Crystal, System, Theory, Remark, Thermochemical threshold at 0 K [eV]
the gas-phase dissociative electron attachment e⁻ + La(NH2)(NMe2)2 → La(NMe2)2⁻ + NH2, -, r2SCAN-D4//ωB97X-D3(BJ), not checked against measurements, 3.33
gas-phase dissociative ionization e⁻ + ZrCl2(NMe2)2 → ZrCl2(NMe2) + NMe2⁺ (rearranged) + 2 e⁻, -, PBE0-D3(BJ)//ωB97X-D3(BJ), not checked against measurements, 9.57
"F⁻/NbF5(thf) DEA channel (gas phase, NbF4(thf) as the neutral fragment)", thf: tetrahydrofuran, ωB97M-V//ωB97X-D3(BJ), not checked against measurements, 2.03
gas-phase reaction e + TiCl4(NH3) → NH3⁺ + TiCl4 + 2e, -, CCSD(T)//ωB97X-D3(BJ), not checked against measurements; some of this molecule's thresholds have a large triples correction, 10.80
gas-phase dissociative electron attachment e⁻ + CrO2(OH)(OtBu) → CrO2(OH) + OtBu⁻, -, ωB97M-V//ωB97X-D3(BJ), not checked against measurements; the double hybrid and the other functionals disagree, 1.14
gas-phase dissociative ionization e⁻ + Ti(CH2Ph)Cl3 → Ti(CH2Ph)Cl2 + Cl⁺ + 2 e⁻, -, r2SCAN-D4//ωB97X-D3(BJ), not checked against measurements, 17.15
gas-phase dissociative electron attachment e⁻ + YCl2(NEt2) → YCl(NEt2)⁻ (rearranged) + Cl, -, B2GP-PLYP-D3(BJ)//ωB97X-D3(BJ), not checked against measurements, 4.43
gas-phase dissociative electron attachment e⁻ + Ni(Me-amd)2 → Ni(Me-amd)⁻ (rearranged) + Me-amd, "Me-amd: N,N'-dimethylacetamidinato", r2SCAN-D4//ωB97X-D3(BJ), not checked against measurements; lacks the spin-orbit correction, 3.31
gas-phase dissociative ionization e⁻ + Se(NH2)(NEt2) → Se(NH2)⁺ + NEt2 + 2 e⁻, -, ωB97M-V//ωB97X-D3(BJ), not checked against measurements; spin-contaminated, 10.42
gas-phase ion-pair formation e⁻ + Mg(OH)(Me-amd) → Mg(OH)⁺ + Me-amd⁻ + e⁻, "Me-amd: N,N'-dimethylacetamidinato", ωB97M-V//ωB97X-D3(BJ), not checked against measurements, 10.01
gas-phase dissociative ionization e⁻ + B(NMe2)2 → B(NMe2) + NMe2⁺ (rearranged) + 2 e⁻, -, B2GP-PLYP-D3(BJ)//ωB97X-D3(BJ), not checked against measurements, 9.07
gas-phase dissociative ionization e⁻ + TiH(vinyl)3 → TiH(vinyl)2 + C2H3⁺ + 2 e⁻, -, ωB97M-V//ωB97X-D3(BJ), "not checked against measurements; unsure, as CCSD(T) disagrees", 11.08